Computed values

the aqueous cleavage of the Si-C bond of SiF3-CH=CH2 (a cluster model of a low-k film, as made or after a plasma) by F⁻, 3 further explicit waters, etchant at 1 mol/L, associative path / LC-ωPBE-D3(BJ)/SMD//B3LYP-D4 (remark: this method missed its lab check; the change with temperature is unreliable) / log10 of the pseudo-first-order Eyring rate constant per bond in s⁻¹ at 80 °C and 1 mol/L etchant: -4.3
interstitial H atom in the vicinity of the a-ZrO2/a-Al2O3 interface, on the a-Al2O3 side, 4.7 Å from interface 2, bonds: 1 O at charge +1, 2 Al at charge -1, Fermi level at the valence band maximum of a-ZrO2, chemical potential from H2 molecules / r2SCAN meta-GGA (remark: one site in one model; not checked against measurements) / formation energy of the defect with charge q = 0: 2.33 eV / formation energy of the defect with charge q = -1: 3.95 eV
Ga7AlAs8 (space group F-43m), Fe on Ga's site, an ordered alloy, on the 24g site with 4 As neighbours at a mean 2.46 Å / HSE06 hybrid DFT (remark: spin-orbit coupling matters here, and is left out; less sure for a partly filled d or f shell; this method missed its lab check) / (0/−) charge transition level above the VBM: 0.42 eV / (0/−) charge transition level below the CBM: 1.06 eV
H2O2* → OOH* + H* on Ir(111) at an hfac precoverage of 1.9 nm⁻², 1.61 nm² cell, hfac: hexafluoroacetylacetonate / harmonic transition-state theory on optB88-vdW//rev-vdW-DF2 (remark: the same calculation in rev-vdW-DF2 missed its lab check on clean surfaces' barriers; the barrier may be far too high, as the path may not begin at the reactant's lowest pose; any barrier to entering the layer is left out; only an estimate, as no saddle converged; may be too fast, as any rise to the separated fragments isn't counted; a reactant or product has no intact minimum; further bonds break past the saddle) / decadic logarithm of the reactive sticking coefficient at 300 °C in the absence of blocking by the layer: -1.3
aqueous cleavage of the Ga-N bond of [Ga(OH)3-NH2]⁻ (a cluster model of GaN in an alkali) by F⁻, 3 additional explicit waters, etchant concentration 1 mol/L, via initial coordination of the entering group to the metal / ωB97M-V/C-PCM//B3LYP-D4 (remark: this method missed its lab check; continuum solvation is poor at so high a charge; the metal has fewer neighbors than in many solids, so may react far more easily than its film; the metal may hold too few waters; ωB97M-V's barriers on metals are below measured ones) / Gibbs free energy barrier at 25 °C (largest rise from the reactants or any preceding minimum): 57.1 kJ/mol / log10 of the pseudo-first-order Eyring rate constant per bond in s⁻¹ at 25 °C and 1 mol/L etchant: 2.8
3C-carborundum (space group F-43m), Fe substituting for Si, total magnetic moment 4 μB for q = 0 and 5 μB for q = -1 / r2SCAN meta-GGA (remark: such energies were too low in their lab check) / vertical PL energy, conduction band electron captured by the defect at q = 0: 0.50 eV / optical ionization energy (vertical) for electron detrapping from charge -1: 1.06 eV / vertical emission energy for radiative hole capture at charge state -1: 0.66 eV / vertical photoionization energy for hole emission from charge state 0: 1.22 eV
layered hexagonal (held flat) AlN with Zr on 6.25% of the cation sites and compensating vacancies on 2.08% of the cation sites, clamped to the wurtzite phase's (0001) plane at -1% biaxial strain, one quasi-random Al44Zr3N48 cell / r2SCAN meta-GGA (remark: not checked against measurements) / lattice constant a: 3.121 Å / c: 4.520 Å
GaAs (space group F-43m), interstitial H at the perfect screw dislocation, Burgers vector 1/2⟨110⟩, line along ⟨110⟩, core structure: glide set, reconstructed with a double period, one defect per 16.0 Å of line / r2SCAN meta-GGA / nearest-neighbor distance of H in bulk, q = +1: 1.54 Å / Löwdin atomic charge on H in the bulk (q = +1): -0.03 e
reaction consuming 5 TiF4(g) and 13 SiH3CH3(g) and releasing 10 SiH2F2(g), 3 H2(g) and 13 CH4(g) per Ti5Si3(s) formed / RPBE//rev-vdW-DF2 (remark: this method missed its lab check, putting depositions too far uphill) / E_elec(products) − E_elec(reactants): -3.99 eV / Gibbs reaction energy at 200 °C, all gases at 1 bar each: -6.85 eV / Gibbs reaction energy at 300 °C, all gases at 1 bar each: -7.58 eV / Gibbs reaction energy at 400 °C, all gases at 1 bar each: -8.31 eV
β-Si3N4(0001) with 6.0 F and 6.0 NH per nm², recoil ejection of SiF from the surface, kick 50° from the outward normal at a random open azimuth to the group SiF as a whole, which has 3 Si-N bonds to the surface and whose Si lies 1.28 Å below the highest atom, 1.50 nm² cell at 0 K / r2SCAN meta-GGA (remark: not checked against measurements) / E_removal (neutral SiF to infinite separation, unrelaxed): 13.22 eV
Ru(0001) with 0.25 ML of O in hcp hollows, (2×2), band of the symmetric C-H stretch of CH3 bonded to N (one mode per cell) at the reacting site after the step SiMe3(NMe2) → SiMe3* + NMe2*, cell area 1.0 nm² / r2SCAN+rVV10 (remark: the product may have lower forms) / d_avg of the bonds involved in the stretching mode: 1.097 Å / Cartesian force constant of the bonded pair projected onto the bond axis: 28.5 eV/Å²
amorphous SiOCN with 11% H (modelled as Si40O40N18C10H14), reaction Si-N + H2S → Si-SH + H-N of one molecule with one Si-N bond, at one 1.74 Å bond picked as typical, with the attacked Si bonded to 2 O and 2 N, and the leaving N to 3 Si at angles of 107° and 124° to the bond / rev-vdW-DF2 on r2SCAN+rVV10 geometries (remark: the same calculation in r2SCAN+rVV10 missed its lab check on reaction energies; the glass is a bond-switching model) / ΔE_rxn (vs. free molecule + empty glass, negative = favourable): 1.78 eV
germanium vacancy close to the interface between SiO2 and Si0.75Ge0.25(110) strained to the Si lattice constant, 2.6 Å from the interface 2 plane, in Si0.75Ge0.25, coordinated to 4 Si / HISS (remark: one site in one model; one charge is only metastable; the same calculation in HSE06 missed its lab check) / (-1/-2) charge transition level above the VBM of Si0.75Ge0.25: 1.24 eV
amorphous InZnO_x (In/Zn = 1/5), Zn atom (with a share of the trapped electrons; neighbours O at 1.98, 2.05 and 2.12 Å; nearest metal Zn at 2.37 Å; 2.39 Å from the defect) at interstitial H (charge -1; as a hydroxyl; nearest metals Zn at 2.4 Å, Zn at 2.5 Å, Zn at 2.7 Å, Zn at 2.8 Å and Zn at 2.8 Å) / r2SCAN ΔSCF (remark: not checked against measurements; a learned potential made the glass; it may ionize in a larger cell; metals trap two of the electrons, and in HSE06 such forms are almost never as stable as charge +1; without the cell's charged background, about 0.2 eV higher per unit of positive charge) / Zn 2p core-level shift (CLS) from the mean Zn binding energy in the pristine film: -0.02 eV
a free-standing (110) film of 6 cation layers cut from rutile (P42/mnm) TiO2, 2×1 cell, bare, doped with 1 Zn for Ti and 1 O vacancy per 38 Å² cell, dopants in the second cation layer / one-shot HSE06 on r2SCAN+rVV10 orbitals and geometries (remark: not checked against measurements; one-shot gaps come out too wide in this compound; the k-mesh can miss a band edge) / electron affinity χ on the dopant side: 4.83 eV / E_vac − E_CBM at the far surface: 4.35 eV / calculated electronic band gap (counting any surface states): 3.90 eV
bare Co(0001), reaction SiCl4 → SiCl3* + Cl* (dissociative adsorption), 0.84 nm² cell / r2SCAN+rVV10 / q_Bader of the reacting Si atom at the TS: 2.66 e / q_Bader of the reacting Cl atom at the TS: -0.74 e
reaction TiCpCl3* → Ti(cyclo[CCHCHCHCH])Cl3* + H* on Si-terminated C54-TiSi2(111) precovered with 17.6 Ti per nm², surface cell area 1.36 nm² / harmonic transition-state theory on rev-vdW-DF2 (remark: this method missed its lab check on clean surfaces' barriers; only an estimate, as no saddle converged; may be too fast, as any rise to the separated fragments isn't counted; further bonds break past the saddle) / log10 of the reaction probability per gas-surface collision at 300 °C: 0.0
polar Pca2₁ phase of Hf0.5Zr0.5O2 with 3.12 cat.% Ca and 3.12 cat.% W, zero external stress, single Hf15Zr15CaWO64 SQS cell, concerted ferroelectric switching via tetragonal geometry / r2SCAN meta-GGA (remark: not checked against measurements) / polarization reversal barrier: 47.5 meV per formula unit / relative energy of the reversed state (initial state = 0, dopants not redistributed): -2.3 meV per formula unit / switched charge density along c divided by two (P_s): 50.6 μC/cm2
charge-compensated Sr-doped tetragonal Hf0.5Zr0.5O2 (P42/nmc) with Sr on 3.12% of cation sites and vacancies on 1.56% of O sites, polar-phase (001) in-plane lattice, ε_∥ = 0%, this phase in its lowest-energy epitaxial orientation, single quasirandom Zr16Hf15SrO63 supercell / r2SCAN+rVV10 (remark: this method missed its lab check; the tetragonal cell is distorted, and is tetragonal only on average) / relative energy (polar Pca2_1 film = 0): 40.2 meV per formula unit
tin adatom on rhodium (110) / DFT (PBEsol) / energy change when the adatom swaps with a surface atom: 0.479 eV
the reaction Si2H6* → SiH3SiH2* + H* on Si-terminated NiSi2(111) precovered with 9.5 Cl per nm², 1.15 nm² cell / r2SCAN+rVV10//rev-vdW-DF2 (remark: not checked against measurements; the surface itself rearranges; the layer rearranges into a higher form than its reference, and a lower one may exist) / ΔE_rxn (species adsorbed separately): 0.54 eV
clean (110) surface of copper, surface Cu atom (bonded to 11 Cu, and to Mo of the adsorbate; 1.1 Å below the adsorbate-free surface's top heavy atom) beside the adsorbed product of the step MoCl5 → MoCl4* + Cl*, adsorbate coverage of 0.93 per nm² / r2SCAN+rVV10 (remark: the product may have lower forms) / length of the shortest copper–copper bond: 2.47 Å / upper end of the Cu–Cu bond-length range: 2.62 Å / length of the Cu-Mo bond to the adsorbed species: 2.80 Å
AlTi2C (space group P63/mmc), migration of the Be interstitial / r2SCAN meta-GGA / magnetic moment of Be in the lowest-energy state: 0 μ_B / ΔV_rel (ground state): 3.8 Å3 / closest Be-Al contact in the lowest-energy structure: 2.20 Å / closest Be-Ti contact in the lowest-energy structure: 2.81 Å
one Sc atom on suspended single-layer 1T-PtS2 with a closest-spaced pair of V_S, one per face, at the saddle point for penetration through the sheet / r2SCAN+rVV10 / distortion energy of the sheet: 4.21 eV